First-principles data

According to r2SCAN meta-GGA, the (0001) surface of Hf8C5 (R-3m) has a specific surface energy of 2.45 J m⁻².

At the r2SCAN meta-GGA level, the (110) face of tetragonal YCo9Si2 (I4_1/amd, no. 141) shows a specific surface energy of 2.21 J m⁻².

According to r²SCAN+rVV10, the (001) face of monoclinic CaHf(AsO4)2 (C2/m, no. 12) has a specific surface energy of 0.84 J m⁻².

According to r2SCAN meta-GGA, the (010) face of orthorhombic Sc2ZrN3 (Immm, no. 71) has a specific surface energy of 1.48 J m⁻².

At the r2SCAN meta-GGA level, the (111) face of monoclinic BaSiP2 (C2/c, no. 15) shows a specific surface energy of 0.67 J m⁻².

According to r2SCAN meta-GGA, the (012) face of orthorhombic Ca7SnN6 (Ibam, no. 72) has a specific surface energy of 1.18 J m⁻².

At the r2SCAN meta-GGA level, the (110) surface of Gd4Co3Ga16 (P4/mmm) shows a specific surface energy of 1.31 J m⁻².

According to r2SCAN meta-GGA, the (210) face of tetragonal Nb5GaSb2 (I4/mcm, no. 140) has a specific surface energy of 1.85 J m⁻².

According to r²SCAN+rVV10, the (101) face of orthorhombic Sr2CaSb2 (Ibam, no. 72) has a specific surface energy of 0.67 J m⁻².

According to r2SCAN meta-GGA, the (310) face of tetragonal In4PbBi3 (I4/mcm, no. 140) has a specific surface energy of 0.34 J m⁻².

At the r²SCAN+rVV10 level, the (210) face of Cs2AgBiCl6 double perovskite shows a specific surface energy of 0.31 J m⁻².

According to r²SCAN+rVV10, the (10-11) face of α-CoI2 (P-3m1, no. 164) (remark: perhaps lowered by a distortion) has a specific surface energy of 0.30 J m⁻².

At the r2SCAN meta-GGA level, the (001) face of tetragonal CaB2C2 (I4/mcm, no. 140) shows a specific surface energy of 1.39 J m⁻².

At the r²SCAN+rVV10 level, the (110) face of tetragonal InSb2Te (P4/mmm, no. 123) shows a specific surface energy of 0.40 J m⁻².

At the r2SCAN meta-GGA level, the (100) surface of MgZr8 (I4/mmm) shows a specific surface energy of 1.61 J m⁻².

At the r2SCAN meta-GGA level, the (001) face of tetragonal MgHgS2 (P-4m2, no. 115) shows a specific surface energy of 0.26 J m⁻².